low-density a-InGaZnO4 (ρ = 5.24 g/cm³), O atom (bonded to 1 In and 2 Zn; 3.20 Å from the defect) at an O vacancy holding one H (charge -1; as H on metal; the missing O was bonded to 2 In and 2 Zn; nearest metals Zn at 2.1 Å, In at 2.2 Å, In at 2.3 Å, Zn at 2.3 Å and Ga at 3.4 Å) by DFT (r2SCAN) (remark: not checked against measurements; a learned potential made the glass; it may ionize in a larger cell; metals trap two of the electrons, and in HSE06 such forms are almost never as stable as charge +1; without the cell's charged background, about 0.2 eV higher per unit of positive charge; with the core hole its sign may differ) => initial-state O 1s binding energy relative to the average for oxygen in the defect-free film -0.62 eV, initial-state contribution to the O 1s binding energy shift, referenced to the same atom with no defect present 0.13 eV
F dopant at the O site of amorphous In-Zn-O with cation ratio In:Zn = 1:1, at an O site originally bonded to In at 2.10 Å, In at 2.14 Å, In at 2.17 Å, In at 2.18 Å, Fermi level at the conduction band minimum, against ½F2 and ½O2 by DFT (r2SCAN) (remark: a learned potential made the glass; not checked against measurements; one site in one model) => E_f (q = +1) -1.31 eV
InN, N vacancy, charge +3, no free-carrier scattering, 1e20 defects/cm³, averaged over directions by PBEsol (partly with r2SCAN force constants) + T-matrix and Boltzmann transport (remark: the same calculation in r2SCAN missed its lab check on dopants that give free carriers; the defect's scattering is probably a little low; the host's gap nearly or wholly closes in this functional; a lower structure may have been missed; this charge state may not be the stable one) => phononic thermal conductivity kph at 200 K 49.9 W m⁻¹ K⁻¹, phononic thermal conductivity kph at 400 K 31.1 W m⁻¹ K⁻¹, phononic thermal conductivity kph at 600 K 23.1 W m⁻¹ K⁻¹
the reaction N(CH3)2* + CH3OH* → HN(CH3)2* + CH3O* on Mo(111) by harmonic transition-state theory on r2SCAN+rVV10//rev-vdW-DF2 (remark: the same calculation in rev-vdW-DF2 missed its lab check on barriers) => 200 °C forward rate constant per site at unit coverages, log10(k/s⁻¹) 8.2, 300 °C forward rate constant per site at unit coverages, log10(k/s⁻¹) 9.0, 400 °C forward rate constant per site at unit coverages, log10(k/s⁻¹) 9.5, log10 of the reverse rate constant in s⁻¹ at 300 °C, per site at unit coverages 5.1
Rh(NH2) + F⁻ channel of DEA to gaseous RhF(NH2) by B2GP-PLYP-D3(BJ)//ωB97X-D3(BJ) (remark: not checked against measurements; a ground state's spin is unsure) => thermochemical onset at 0 K 0.83 eV
gas-phase dissociative ionization e⁻ + Zr(iPr)(OMe)3 → Zr(iPr)(OMe)2 + OCH3⁺ (rearranged) + 2 e⁻ by ωB97M-V//ωB97X-D3(BJ) (remark: not checked against measurements) => thermochemical onset at 0 K 12.21 eV
gas-phase ligand exchange Ti(N(CH3)2)4 + Si2H6 → TiH(N(CH3)2)3 + CH3N(CH3)SiH2SiH3 by ωB97M-V//ωB97X-D3(BJ) => ratio of the Eckart tunneling-corrected to the uncorrected rate constant for the highest TS at 100 °C 1, ratio of the Eckart tunneling-corrected to the uncorrected rate constant for the highest TS at 200 °C 1, ratio of the Eckart tunneling-corrected to the uncorrected rate constant for the highest TS at 300 °C 1, ratio of the Eckart tunneling-corrected to the uncorrected rate constant for the highest TS at 400 °C 1
the gas-phase dissociative ionization e⁻ + In(SiMe3)Cl2 → In(SiMe3)Cl + Cl⁺ + 2 e⁻ by B2GP-PLYP-D3(BJ)//ωB97X-D3(BJ) (remark: not checked against measurements) => thermochemical onset at 0 K 16.78 eV
RuSi (space group Pm-3m), interstitial carbon diffusion, under 1 bar each of CH4 and H2, as if the solution stayed dilute and no compound formed by RPBE + harmonic transition-state theory on rescaled r2SCAN geometries and vibrations (remark: not checked against measurements) => log10 permeability in atoms/(m·s) at 100 °C -49.8, log10 permeability in atoms/(m·s) at 400 °C -15.1, log10 permeability in atoms/(m·s) at 800 °C 1.2
aqueous ligand exchange [Al(H2O)6]³⁺ + C4H5NO4²⁻ → [Al(C4H5NO4)(H2O)3]⁺ + 3 H2O, ligand, in any protonation state: iminodiacetate by PBE0-D3(BJ)/SMD//B3LYP-D4 with no outer waters (remark: the same calculation in ωB97M-V/SMD missed its lab check; the method's mean absolute error on like measurements is 8.8 log units) => decadic logarithm of the complexation constant at 25 °C 31.1
cubic SrTiO3 (space group Pm-3m), S on O's site by hybrid DFT (HSE06) (remark: a further charge may be stable) => highest stable charge state 4 e, lowest thermodynamically stable charge state 0.00 e
beta-Ga2O3, interstitial carbon atom (C_i), net spin 0 μB at charge 0 and 1 μB at charge -1, in a metastable form at charge 0 by DFT (r2SCAN) (remark: a lower electronic state was found; one vibration describes it poorly; such barriers missed their lab check, and real ones can be far lower) => classical barrier for electron capture at charge state 0 (configuration-coordinate diagram) 1.92 eV